DFT results

According to one-shot HSE06 on r²SCAN+rVV10 orbitals and geometries, a free-standing (001) slab of monoclinic (P21/c) HfO2 with 6 cation layers (with 2 NH3 taken up on each face per 26 Å² cell) (remark: this method missed its lab check; sensitive to the arrangement of H; the k-mesh can miss a band edge) has an ionisation potential from the bulk valence band maximum averaged over the two faces of 5.29 eV. At the HSE06 on r²SCAN+rVV10 geometries level, a slab model of the orthorhombic Pca21 ZrO2 (111) surface (free-standing, 3 cation layers) (polar axis c, with 1 × (F⁻ added on the positive face and O replaced by F on the negative face) per 46 Å² cell) (remark: not checked against measurements; the k-mesh can miss a band edge) shows a surface ionization energy at the positive end of the polarization of 8.07 eV, an ionization potential (IP) of the negative polar face of 7.70 eV, an E_vac − E_CBM at the positive polar face of 2.72 eV, an EA (negative polar face) of 2.35 eV and a computed bandgap energy (counting any surface states) of 5.35 eV. At the one-shot HSE06 on r²SCAN+rVV10 orbitals and geometries level, a slab model of the orthorhombic Pca21 Hf0.5Zr0.5O2 (001) surface (free-standing, 6 cation layers) (polar axis c, Hf and Zr in alternate planes, 1×2 cell, with 1 × (OH⁻ added on the positive face and H⁺ added on the negative face) per 53 Å² cell) (remark: not checked against measurements; sensitive to the arrangement of H; the k-mesh can miss a band edge) shows a surface ionization energy at the positive end of the polarization of 8.72 eV, an ionization potential (IP) of the negative polar face of 7.69 eV, an E_vac − E_CBM at the positive polar face of 3.53 eV, an EA (negative polar face) of 2.49 eV and a computed bandgap energy (counting any surface states) of 5.19 eV. According to HSE06 on r²SCAN+rVV10 geometries, a (0001)-cut slab of B4 (wurtzite, P63mc) ZnO with 4 cationic layers and vacuum on both sides (2×2 cell, with 1 × (O²⁻ added on the positive face and O²⁻ taken off on the negative face) per 36 Å² cell) (remark: this method missed its lab check; the k-mesh can miss a band edge) has an IP (bulk VBM, P⁺ surface) of 7.62 eV and an ionisation energy from the bulk band edge (polarisation's negative face) of 7.57 eV. At the r²SCAN+rVV10 level, a (0001)-cut slab of B4 (wurtzite, P63mc) AlN with 7 cationic layers and vacuum on both sides (2×2 cell, with 3 × (OH⁻ added on the positive face and H⁺ added on the negative face) per 33 Å² cell) (remark: the same calculation in HSE06 missed its lab check; sensitive to the arrangement of H; the k-mesh can miss a band edge) shows an IP (bulk VBM, P⁺ surface) of 6.00 eV and an ionisation energy from the bulk band edge (polarisation's negative face) of 4.12 eV. According to r²SCAN+rVV10, a substrate-free alpha-Ga2O3 film (R-3c corundum) with (01-12) orientation and 4 layers of cations (indexed on a 5.0 × 5.0 × 13.4 Å cell, bare) (remark: not checked against measurements; the k-mesh can miss a band edge) has a VBM depth below the mean vacuum level of the two faces of 6.96 eV, an Eea averaged over the two sides of 4.04 eV and a computed bandgap energy (counting any surface states) of 2.91 eV. According to one-shot HSE06 on r²SCAN+rVV10 orbitals and geometries, the 6-cation-layer brookite TiO2(001) slab in vacuum (indexed on a 9.2 × 5.4 × 5.1 Å cell, with 1 NH3 taken up on each face per 50 Å² cell) (remark: not checked against measurements; sensitive to the arrangement of H; the k-mesh can miss a band edge) has a VBM depth below the mean vacuum level of the two faces of 6.96 eV. At the one-shot HSE06 on r²SCAN+rVV10 orbitals and geometries level, a free-standing SnO2(100) thin film (rutile, P42/mnm, 2 cation layers) (bare) (remark: this method missed its lab check; the k-mesh can miss a band edge) shows an ionisation potential from the bulk valence band maximum averaged over the two faces of 9.07 eV. At the r²SCAN+rVV10 level, a substrate-free alpha-Al2O3 film (R-3c corundum) with (0001) orientation and 8 layers of cations (indexed on a 4.8 × 4.8 × 13.0 Å cell, with 1 × (O added as a peroxide) on each face per 20 Å² cell) (remark: the same calculation in HSE06 missed its lab check; the k-mesh can miss a band edge) shows an ionisation potential from the bulk valence band maximum averaged over the two faces of 7.59 eV.